1. slab model of the orthorhombic Pca21 HfO<sub>2</sub> (010) surface (free-standing, 4 cation layers), polarization along c, fluorine substituted for oxygen 2:1 on both surfaces, 2 O replaced per surface per 26 Å² cell: r2SCAN+rVV10 (remark: not checked against measurements; it may have no barrier to the lower form; only metastable) expansion (+) or contraction (−) of the 1–2 cation layer spacing relative to bulk (numbering starts at the face with the higher vacuum level) -0.9 %, expansion (+) or contraction (−) of the 2–3 cation layer spacing relative to bulk (numbering starts at the face with the higher vacuum level) -1.0 %, expansion (+) or contraction (−) of the 3–4 cation layer spacing relative to bulk (numbering starts at the face with the higher vacuum level) 8.9 %
2. freestanding (100)-oriented monoclinic Hf<sub>0.5</sub>Zr<sub>0.5</sub>O<sub>2</sub> (P21/c) thin film with a thickness of 6 cation layers, 27 Å² in-plane cell with alternate Hf and Zr layers, 2 O removed and 2 NH substituted at each of the two surfaces: r2SCAN+rVV10 (remark: not checked against measurements) percentage change from bulk in the separation of cation layers 1 and 2 (labelled from the surface inwards, mean of upper and lower faces) -5.7 %, percentage change from bulk in the separation of cation layers 2 and 3 (labelled from the surface inwards, mean of upper and lower faces) -0.3 %, percentage change from bulk in the separation of cation layers 3 and 4 (labelled from the surface inwards, mean of upper and lower faces) -0.2 %
3. a free-standing (111) film of 5 cation layers cut from monoclinic (P21/c) ZrO2, with 4 × (O replaced by 2 F) on each face per 49 Å² cell: r2SCAN+rVV10 (remark: not checked against measurements) percentage change from bulk in the separation of cation layers 1 and 2 (labelled from the surface inwards, mean of upper and lower faces) 2.8 %, percentage change from bulk in the separation of cation layers 2 and 3 (labelled from the surface inwards, mean of upper and lower faces) 0.0 %